orthorhombic LaSr7Si16 (Cmmm, orthorhombic); r2SCAN+rVV10; ratio of the two largest principal plasma energies (smaller/larger): 0.77; α_sol (flat surface): 37 %; visible light transmittance of a film 10 nm thick: 58 %; plasmonic figure of merit −ε′/ε″ at 633 nm: 1.48; reflectance at 633 nm: 62 %; reflectivity difference ΔR between polarisations at λ = 633 nm: 54 points
orthorhombic CdSbAs (I212121, orthorhombic); HSE06; calculated electronic band gap: 0.47 eV
cubic Zr7N8 (Fm-3m, cubic), spin-orbit: if heavy; isotropic Eliashberg theory in r2SCAN; superconducting transition temperature from isotropic Eliashberg theory: 3.5 K
orthorhombic Ta3CuO8 (Ibam, orthorhombic); r2SCANh (remark: without LO-TO splitting); highest phonon wavenumber at q = 0 (without LO–TO splitting): 873 cm^-1
monoclinic Be4CuO5 (C2, monoclinic); r2SCAN+U; mean atomic volume: 7.7 Å³/atom
rhombohedral Ti3Cu4O8 (R32, rhombohedral); r2SCAN+U; ΔEf: -2.12 eV/atom
orthorhombic Sn5BaS6 (Pmn21, orthorhombic); r2SCAN+rVV10; mean atomic volume: 25.8 Å³/atom
trigonal CuHfPS (P3m1, trigonal); r2SCAN; mean atomic volume: 17.9 Å³/atom
triclinic NbTlI3Br2Cl (P1, triclinic); r2SCAN+rVV10; calculated minimum direct band gap: 1.28 eV
LiZnVO4 (R-3); r2SCAN+U; total magnetic moment per atom: 0.00 Bohr magnetons per atom
orthorhombic Nb2Ti2O9 (Cmcm, orthorhombic); r2SCAN; total magnetic moment per atom: 0.00 Bohr magnetons per atom
tetragonal AlCuGe2P4 (I-42m, tetragonal); HSE06+D3 (remark: without LO-TO splitting); highest phonon wavenumber at q = 0 (without LO–TO splitting): 473 cm^-1
cubic Bi4Au3Y3 (I-43d, cubic), temperature: 300, bands: hse06, carriers: holes, doping: 19; r2SCAN's bands fitted to HSE06's (with spin-orbit coupling); HSE06 band gap of the underlying bands, including spin–orbit coupling: 0.52 eV
orthorhombic AgNa3Te2 (010) (Ibam, orthorhombic); r2SCAN+rVV10; γ_surf: 0.41 J/m2
cubic Ru3ReSi4 (Im-3m, cubic); r2SCAN; G: 111 GPa; Young's modulus E: 295 GPa
orthorhombic ordered CdSb0.5As0.5 (Pca21, orthorhombic), temperature: 600, bands: hse06, carriers: holes, doping: 19; perturbation theory (r2SCAN); high-frequency dielectric constant ε∞ used in the AMSET calculation: 19.4